First-principles data

| Crystal | Symmetry | Case | Functional | Remark | Result |
|---|---|---|---|---|---|
| gas-phase reaction B(NEtMe)3 + H2O → B(NEtMe)2(OH) + HNEtMe | - | - | r²SCAN-D4//PBE0-D3(BJ) | not checked against measurements | molar enthalpy of reaction, Δ_rH_m, at 298 K -32.4 kJ/mol |
| bixbyite indium sesquioxide | - | S(O)-v(O) complex, at the energy minimum of the migration path | HSE | a rival form or path lies close; not checked against measurements | minimum principal component of the elastic dipole tensor, charge state +2, Fermi level at the valence band maximum (positive for expansion) 3.5 eV; elastic dipole tensor, middle principal component, q = +2, EF at VBM, positive if the defect expands the lattice 12.4 eV; maximum principal elastic dipole, charge +2, EF − E_VBM = 0 (positive for expansion) 20.2 eV |
| amorphous InGaZnO_x (In/Ga/Zn molar ratio 3/1/1) | - | O atom (of a hydroxyl; neighbours In at 2.12 Å (which has 5 O), In at 2.31 Å (6 O); H at 0.979 Å; 0.98 Å from the defect) at interstitial H (charge +1; as a hydroxyl; nearest metals In at 2.5 Å, Ga at 2.6 Å, In at 2.7 Å, In at 2.7 Å and In at 2.8 Å) | r²SCAN with half a core hole | such values missed their lab check; a learned potential made the glass | defect-induced shift of the same atom's O K-edge onset 2.20 eV; E_centroid(with defect) − E_centroid(without defect) for the same atom's O K-edge absorption 1.55 eV |
| Ga₃Ni₂ | P3̄m1 | (101̄1) single crystal, transport along [1̄21̄0], fully diffuse surface scattering (p = 0) | r²SCAN + a Boltzmann size-effect model | not checked against measurements; its bulk resistivity comes from a calculation that missed its lab check | electrical resistivity at T = 295 K for a square cross-section interconnect line with 5 nm width 28.3 μΩ·cm; electrical resistivity at T = 295 K for a square cross-section interconnect line with 10 nm width 17.2 μΩ·cm; electrical resistivity at T = 295 K for a square cross-section interconnect line with 20 nm width 11.4 μΩ·cm |
| dissociation of adsorbed CH₂NCH into adsorbed CH₂NC and H on Cu(111) | - | - | rev-vdW-DF2 | - | stretched C-H bond length in the TS geometry (bond breaking) 1.45 angstrom; absolute value of the transition-state imaginary frequency, frozen slab 528 cm⁻¹; q_ads(TS), net Bader charge -0.52 e; E_ZPE(TS) − E_ZPE(IS) -0.21 eV |
| polar orthorhombic (Pca21) Hf0.5Zr0.5O2 with La on 6.25% of the cation sites and compensating vacancies on 1.56% of the O sites | - | stress-free, one quasi-random Hf15Zr15La2O63 cell, single domain, axis 1 the long one and 3 along the polarization as counted from fluorite | HSE | not checked against measurements | stiffness coefficient C11 328 GPa; stiffness coefficient C22 374 GPa; stiffness coefficient C33 377 GPa; stiffness coefficient C23 124 GPa; stiffness coefficient C13 98 GPa; stiffness coefficient C12 126 GPa |
| SiHMe3 adsorbed on bare monoclinic ZrO2(-111) | - | molecular adsorption, coverage 0.75 nm⁻² | RPBE-D3//r²SCAN+rVV10 | not checked against measurements; at best metastable, as a reacted form is lower in r2SCAN+rVV10 | E_slab+ads − E_slab − E_ads,free -0.79 eV |
| 4H-SiC (space group P6₃mc) in which Al replaces 2.78% of the C atoms (1.3×10²¹ cm⁻³) | - | periodic neutral impurity centers of 3m symmetry, pseudo-cubic site with a first shell of 4 Si, pristine r2SCAN lattice vectors, non-SOC calculation | HSE06 on r²SCAN geometries | not checked against measurements; another form is close in energy, and other methods may prefer it | band velocity relative to the undoped band's (corrected for the array's band folding, valence band, at the level that one hole per dopant would reach) 0.95; unfolded valence-band spectral weight retained at the filling level for one hole per dopant atom 76 %; share of the band on Al (valence band, at the level that one hole per dopant would reach) 0.3 %; share of the band on the replaced atom before doping (valence band, at the level that one hole per dopant would reach) 1.9 % |
| reduced-density amorphous InGaZnO₄ (ρ = 4.75 g cm⁻³) | - | O atom (bonded to 1 In and 2 Ga; 2.95 Å from the defect) at interstitial H (charge -1; as H on metal; nearest metals Ga at 1.6 Å, Zn at 2.1 Å, Ga at 3.2 Å, Zn at 3.4 Å and In at 3.7 Å) | LAK on r²SCAN geometries | such values missed their lab check; a learned potential made the glass; usually not the lowest form at this charge | ¹⁷O quadrupolar coupling constant C_Q 4.52 MHz |
| gaseous MoCpH2 | - | name: (cyclopentadienyl)dihydridomolybdenum | ωB97M-V//ωB97X-D3(BJ) | - | energy of the rearranged cation relative to the cation at the neutral geometry -1.40 eV; anion relaxation energy (E_relaxed − E_neutral geometry) -0.26 eV |
| aqueous cleavage of the Hf-O bond of Hf(OH)3-OY(OH)2(H2O) (a cluster model of doped or mixed HfO2) by HF with H3O⁺ | - | route starting with metal binding of the new group, in 1 M pre-associated etchant with 3 extra explicit solvent waters | ωB97M-V/C-PCM//B3LYP-D4 | this method missed its lab check; includes the metal's uptake of water; the metal may hold too few waters; forms with a further bridge, which can be much lower, were left out | ΔG of the reactant complex vs. separated reactants (25 °C) -220.9 kJ/mol; Gibbs energy of activation Δ‡G for TS1 measured from the isolated reactants (formation of the Hf-F bond, 25 °C) -199.2 kJ/mol; ΔG(INT1) at 25 °C relative to separated reactants (scissile bond intact, incoming non-water ligand coordinated to the metal) -295.0 kJ/mol; ΔG(separated reactants → TS2) at 25 °C with 2 H transfers in TS2 -224.8 kJ/mol; G_rel of intermediate 2 after coordination of a new non-water ligand to the metal and before bond cleavage (25 °C, reference: separated reactants) -236.4 kJ/mol; free energy of the third transition state (Hf-O bond breaking) with respect to the isolated reactants at 25 °C -234.9 kJ/mol |
| gas-phase reaction WMe6 + NH3 → WMe5(NH2) + CH4 | - | - | ωB97M(2)//PBE0-D3(BJ) | not checked against measurements | molar enthalpy of reaction, Δ_rH_m, at 298 K -92.9 kJ/mol |